According to r²SCAN+rVV10, sodium scandium pyrophosphate (P2₁/c) has a formation energy of -2.88 eV/atom.
According to r²SCAN+rVV10, intermetallic Ti₃CrCo₂ (P3̄m1) (no spin) has a formation energy of -0.19 eV/atom.
According to r2SCAN, the titanium tantalum carbide TiTa₂C₂ (C2/c) has a formation energy of -0.73 eV/atom.
According to HSE06+D3, GeSeS (P2₁/c) has a formation energy of -0.33 eV/atom.
According to HSE06, CaB2C6 (P6/mmm) has a formation energy of -0.17 eV/atom.
At the r2SCAN level, intermetallic Co₂CrAl (Fm3̄m) shows a formation energy of -0.20 eV/atom.
At the r²SCAN+rVV10 level, intermetallic Sr₂CuAl₇ (P4mm) shows a formation energy of -0.29 eV/atom.
According to r2SCAN, intermetallic CaPt (Cmcm) has a formation energy of -0.95 eV/atom.
According to rev-vdW-DF2, Bi4Te5S (R-3m) has a formation energy of -0.26 eV/atom.
At the r2SCAN level, 6H-perovskite Ru₂MgBa₃O₉ shows a formation energy of -2.34 eV/atom.
At the r2SCAN level, Na₂SnS₂O₈ (R3̄m) shows a formation energy of -1.71 eV/atom.
At the r2SCAN level, CuBa₁₆Ge₁₅Si₁₆ (R3) shows a formation energy of -0.49 eV/atom.